Within SevenNet-l3i5 (machine-learned potential), K3LuBr6 (R3) (remark: without LO-TO splitting) is found to have a highest optical phonon frequency at Γ of 157 1/cm.